| Crystal | Symmetry | System | Theory | Result |
|---|---|---|---|---|
| MoO₃ | - | 2D sheet, +2.25% biaxial strain in its plane | GLLB-SC | mean electron effective mass 0.91 m_e |
| TiGeSiO₆ | P2 | -1.2% uniaxial strain along [001] | DFT-r2SCAN | volume 16.6 Å³/atom |